Simulation summary

At the DFT (r2SCAN) level, Hf3PtN (Cmcm) shows a D(EF) of 0.43 per eV per atom.

At the DFT (r2SCAN) level, orthorhombic AgSbSiO₅ (Pnna) shows a Vzz at the Ag nucleus of 10.1 ×10²¹ V/m² and an EFG asymmetry parameter η at the Ag site of 0.62.

According to hybrid DFT (HSE06), Li2HfO3 (C2/c) has a calculated energy gap of 6.0 eV.

At the r2SCAN+rVV10 level, NaAg2Cl4 (Imma) shows a per-atom electron population of the occupied Ag(4d) states of 9.7, an occupied Ag 4d band center relative to the Fermi level of -2.72 eV, a per-atom electron population of the occupied Cl(3p) states of 5.6 and an occupied Cl 3p band center relative to the Fermi level of -2.68 eV.

At the r2SCAN+rVV10 level, tetragonal Ba₂Sr₂As₂O (I4/mmm) shows a bulk modulus B0 of 49 GPa.

According to r2SCAN+rVV10 shifted to the HSE06 gap, KLuBeSe3 (Cmcm) has a RI (long-wavelength limit) of 2.28, an ion-clamped dielectric constant of 5.19, a refractive index at 589 nm of 2.39, a birefringence Δn at long wavelengths of 0.123, an optical anisotropy Δn (589 nm) of 0.164 and a constringence of 15.

According to DFT (r2SCAN), tetragonal ScPd₅Si (P4/mmm) has an average net Bader charge per Sc atom of 1.67 e, an average net Bader charge per Pd atom of -0.53 e and an average net Bader charge per Si atom of 0.97 e.

According to DFT (r2SCAN), orthorhombic RbCa₂ReN₄ (Pmn2₁) has a m*_DOS (electrons) of 3.6 m0, a Nc at 300 K of 1.7e+20 per cm³, an energy separation to the next conduction band of 0.00 eV, a mh of 6.2 m0, a valence-band density-of-states effective mass of 10 m0 and an effective valence band density of states (300 K) of 8.5e+20 per cm³.

At the DFT (r2SCAN) level, InGa7Sn2 (Cmmm) shows a formation energy of 0.2 eV/atom.

According to DFT (r2SCAN), Ag3Ga2Al (Pmmn) has a plasma frequency ωp of 6.16 eV, a Fermi-surface rms average of vF of 9.87 ×10⁵ m/s, a ρ·λ of 13.5 ×10⁻¹⁶ Ω m², a smallest intraband plasma frequency of 5.60 eV, a largest intraband plasma frequency of 6.43 eV and a ρλ along the most favorable axis of 12.5 ×10⁻¹⁶ Ω m².

According to DFT (r2SCAN), orthorhombic Sr₂Zn₅Ga (Cmcm) has a ρ × λ (worst axis) of 31.3 ×10⁻¹⁶ Ω m².

At the DFT (r2SCAN) level, Zr2RhIn (P4/mmm) shows an ε′(633 nm) of 2.3 and an imaginary relative permittivity (2nk) at 633 nm of 19.

At the DFT (r2SCAN) level, tetragonal Ba₂PtGa₇ (P4̄m2) shows a per-atom electron population of the occupied Ba(5p) states of 5.9, an occupied Ba 5p band center relative to the Fermi level of -13.48 eV, a per-atom electron population of the occupied Pt(5d) states of 9.1, an occupied Pt 5d band center relative to the Fermi level of -3.07 eV, a per-atom electron population of the occupied Ga(4s) states of 1.1 and an occupied Ga 4s band center relative to the Fermi level of -6.38 eV.

At the DFT (r2SCAN) level, monoclinic MnTiVS₄ (Cm) shows a bulk modulus B0 of 74 GPa.

According to DFT (r2SCAN), monoclinic AgZn₈Ga₂ (C2/m) has a mean atoms-in-molecules (AIM) basin volume for Ag of 18.9 Å3, a mean atoms-in-molecules (AIM) basin volume for Zn of 15.3 Å3 and a mean atoms-in-molecules (AIM) basin volume for Ga of 18.0 Å3.

According to DFT (r2SCAN), tetragonal ScNi₂P₂ (P4/nmm) has a dNN(Ni–P) of 2.18 Å and a dNN(Sc–P) of 2.92 Å.

According to DFT (r2SCAN), rhombohedral ScZrPt₂Sn₂ (R3m) has a Vzz at the Sc nucleus of -0.58 ×10²¹ V/m², an EFG asymmetry parameter η at the Sc site of 0.00, a magnitude of the Sc quadrupole coupling constant of 3.06 MHz, a highest Sc NQR frequency of 0.656 MHz, a Vzz at the Zr nucleus of 0.89 ×10²¹ V/m² and an EFG asymmetry parameter η at the Zr site of 0.00.

According to DFT (r2SCAN), tetragonal Sc₅In₄Al (P4/mmm) has a per-atom electron population of the occupied Al(3p) states of 2.5 and an occupied Al 3p band center relative to the Fermi level of -2.44 eV.

At the DFT (r2SCAN) level, MgFe22B6 (Fm-3m) shows a plasma frequency ωp of 2.76 eV, a Fermi-surface rms average of vF of 2.27 ×10⁵ m/s, a ρ·λ of 19.7 ×10⁻¹⁶ Ω m² and a transport spin polarisation of 60 %.

At the DFT (r2SCAN) level, cubic LiCo₅S₈ (F4̄3m) shows a R(450 nm) of 40 %, a R(550 nm) of 37 %, a R(633 nm) of 36 % and a R(650 nm) of 36 %.

At the r2SCAN+rVV10 level, triclinic HgC₁₂N₆H₈Br₂ (P1̄) shows an elastic constant C11 of 33.3 GPa, an elastic constant C12 of 11.8 GPa, an elastic constant C13 of 10.5 GPa, an elastic constant C22 of 14.7 GPa, an elastic constant C23 of 11.1 GPa and an elastic constant C33 of 17.7 GPa.

According to DFT (r2SCAN), tetragonal PdCuSn₄ (I4/mcm) has an ε′(633 nm) of -18 and an imaginary relative permittivity (2nk) at 633 nm of 28.

According to DFT (r2SCAN), monoclinic BaYb(CN₂)Cl₂ (Cm) has a me* along b of 0.56 m0, an effective mass mn* for electrons 18° away from [101] of 0.75 m0 and an effective mass mn* for electrons 3° away from [101̄] of 1.1 m0.

At the DFT (r2SCAN) level, Sb-121 Moessbauer spectrometry of monoclinic Rh₂SbAs (P2₁/m) shows a δIS (Sb, rel. to InSb) of 1.01 mm/s, an eQV_zz(Sb) of -6.04 mm/s, a Vzz at the Sb nucleus of 13.8 ×10²¹ V/m² and an EFG asymmetry parameter η at the Sb site of 0.80.